formula	space group	case	theory	remark	surface energy γ [J/m2]
La3Pt3Ge	P-1	(010) surface, 10.9 Å film	HSE06	doubtful: it includes the strain energy of another functional's geometry	0.76
Hf2TaC2N (11-20)	P3m1	9.6 Å slab	HSE06	doubtful: it includes the strain energy of another functional's geometry	3.36
TaNb2Mo3 (110)	P4/mmm	9.0 Å slab	SevenNet-0 (machine-learned potential)	-	2.51
Ca2Rh6B	Fm-3m	(111) surface, 4.7 Å film	BEEF-vdW	doubtful: it includes the strain energy of another functional's geometry	1.45
Eu (10-11)	P6_3/mmc	11.6 Å slab	SevenNet-l3i5 (machine-learned potential)	-	0.22
AgMnSe2 (11-20)	P-3m1	5.6 Å slab	r²SCAN	-	0.56
EuI2 (010)	Pbca	14.8 Å slab	PET-OMat-S+D3(BJ) (machine-learned potential)	-	0.31
KLiS (100)	P4/nmm	8.5 Å slab	PBEsol	-	0.46
HfZrCoSi2 (100)	I-4m2	5.7 Å slab	PBEsol	-	1.80
Sc2Cu2Sn (110)	Cmmm	11.8 Å slab	SevenNet-0 (machine-learned potential)	-	1.24
CsNaTe (100)	P4/nmm	5.2 Å slab	PET-OMat-S (machine-learned potential)	-	0.20
LaPt2SnP (110)	P4/nmm	8.9 Å slab	PET-OMat-S (machine-learned potential)	-	0.77
MoCuAl4	P4/mmm	(101) surface, 13.5 Å film	vdW-DF3-opt1	doubtful: it includes the strain energy of another functional's geometry	1.07
Pt2Ni3 (101)	I4/mmm	10.6 Å slab	PBEsol	-	2.38
Ag4CuZn5 (101)	P4/mmm	11.5 Å slab	PBEsol	doubtful: the cells may differ in a second way, such as a distortion that only some of them made, so their differences needn't come from the stated change	1.27
Rb2NiH4	I4/mmm	(100) surface, 8.8 Å film	GAM	-	0.24
post-perovskite MgGeO3	Cmcm	(110) surface, 5.4 Å film	SevenNet-0 (machine-learned potential)	-	1.03
Ag3In (0001)	P6_3/mmc	9.5 Å slab	PBEsol	-	0.86
LaAuGe	P-6m2	(11-20) surface, 8.8 Å film	r2SCAN+SOC	doubtful: it includes the strain energy of another functional's geometry	1.22
PbCdSnS3 (11-20)	P3m1	4.0 Å slab	r2SCAN+rVV10	-	0.27
SrSbS2I (010)	P2_1/m	15.7 Å slab	HSE06	doubtful: it includes the strain energy of another functional's geometry	0.13
RhPt2Al4 (0001)	R-3m	13.7 Å slab	optB88-vdW	doubtful: it includes the strain energy of another functional's geometry	1.54
Y2Cu2Ga	Cmmm	(110) surface, 11.6 Å film	optPBE-vdW	doubtful: it includes the strain energy of another functional's geometry	1.36
HfTaCN (11-20)	P3m1	9.3 Å slab	PET-MAD-S 1.6 (machine-learned potential)	-	3.22